First-principles data

r²SCAN+rVV10 run on SnGeTe3 (#162) finished: density of states within about 0.4 eV of the Fermi level = 0.318 states/eV per atom
HSE run on LaPt2Cu (Cmmm) finished: density of states within about 0.4 eV of the Fermi level = 0.195 states/eV per atom
HSE run on Ba4AlGaTe8 (Pm) finished: density of states within about 0.4 eV of the Fermi level = 0.061 states/eV per atom, energy of mixing from Ba2AlTe4 and Ba2GaTe4 in the P21/m structure = 0.026 meV/atom
r²SCAN+rVV10+SOC run on La3Y3InGa2Ge3 (#5) finished: density of states within about 0.4 eV of the Fermi level = 0.668 states/eV per atom